{"compound": "Pca2_1 ZrO2 (101) slab in vacuum (8 cation layers)", "system": "without surface passivation, polar axis along [001]", "method": "LDA on r2SCAN+rVV10 geometries", "remark": "not checked against measurements; includes the effect of the field from its faces' net charge; it may have no barrier to the lower form; only metastable", "slab energy in excess of the bulk crystal divided by the total area of both surfaces [J/m²]": 2.023, "energy above the bulk monoclinic (P21/c) polymorph [meV per cation]": 625.3}